First-principles data

monoclinic CaZnAs [C2/m] by HISS → atomic volume 22.9 Å³ per atom
monoclinic Y4BNS2 [P2/m] by PET-OMat-S (machine-learned potential) → atomic volume 19.1 Å³ per atom